Calculated properties

crystal  symmetry  method  result
Zr3LiNa3Se8  #166  r²SCAN with spin–orbit coupling  energy separation of the spin-split valence bands 0.00 meV; k-linear spin-splitting coefficient of the valence band 0.00 eV Å; conduction band spin-splitting energy 0.00 meV; conduction-band spin-splitting coefficient α 0.00 eV Å
CsSeO2F  #11  r²SCAN with spin–orbit coupling  energy separation of the spin-split valence bands 0.00 meV; k-linear spin-splitting coefficient of the valence band 0.00 eV Å; conduction band spin-splitting energy 0.00 meV; conduction-band spin-splitting coefficient α 0.00 eV Å
K2TeSe2  #36  r²SCAN with spin–orbit coupling  energy separation of the spin-split valence bands 1 meV; conduction band spin-splitting energy 14 meV
K2NiF4-type Ca2GeO4  I4/mmm  r²SCAN with spin–orbit coupling  energy separation of the spin-split valence bands 0.00 meV; k-linear spin-splitting coefficient of the valence band 0.00 eV Å; conduction band spin-splitting energy 0.00 meV; conduction-band spin-splitting coefficient α 0.00 eV Å
ScNaP2S6  #43  r²SCAN with spin–orbit coupling  energy separation of the spin-split valence bands 3 meV; conduction band spin-splitting energy 0.00 meV
Sc2Se3  R-3m  r²SCAN with spin–orbit coupling  energy separation of the spin-split valence bands 0.00 meV; k-linear spin-splitting coefficient of the valence band 0.00 eV Å; conduction band spin-splitting energy 0.00 meV; conduction-band spin-splitting coefficient α 0.00 eV Å
HgAuCs2Cl  #129  r²SCAN with spin–orbit coupling  energy separation of the spin-split valence bands 0.00 meV; k-linear spin-splitting coefficient of the valence band 0.00 eV Å; conduction band spin-splitting energy 0.00 meV; conduction-band spin-splitting coefficient α 0.00 eV Å
Li2(OH)At  Pnma  r²SCAN with spin–orbit coupling  energy separation of the spin-split valence bands 0.00 meV; k-linear spin-splitting coefficient of the valence band 0.00 eV Å; conduction band spin-splitting energy 0.00 meV; conduction-band spin-splitting coefficient α 0.00 eV Å
YBiO2S  P3m1  r²SCAN with spin–orbit coupling  energy separation of the spin-split valence bands 0.00 meV; k-linear spin-splitting coefficient of the valence band 0.08 eV Å; conduction band spin-splitting energy 950 meV
Na4P2O7  #19  r²SCAN with spin–orbit coupling  energy separation of the spin-split valence bands 0.00 meV; conduction band spin-splitting energy 0.00 meV
AuCe4N4Br3  #38  r²SCAN with spin–orbit coupling  energy separation of the spin-split valence bands 7 meV; k-linear spin-splitting coefficient of the valence band 0.14 eV Å; conduction band spin-splitting energy 14 meV
CoHfYAs2  #186  r²SCAN with spin–orbit coupling  energy separation of the spin-split valence bands 31 meV; conduction band spin-splitting energy 54 meV